Q: What does DFT (r2SCAN) give for maricite sodium manganese phosphate (space group No. 62) (element: Na)?
A: The energy above rivals once emptied of Na is 14 meV per atom.

Task: estimate the DFT (r2SCAN) result for NASICON-type Na4V2(PO4)3 (element: Na).
Answer: energy above rivals once emptied of Na 26 meV per atom

Q: What does DFT (r2SCAN) give for Na2CuPO4 (space group Pc) (element: Na)?
A: The energy above rivals once emptied of Na is 189 meV per atom.

Task: estimate the r2SCAN+U result for alpha-sodium manganese dioxide (element: Na).
Answer: energy above rivals once emptied of Na 52 meV per atom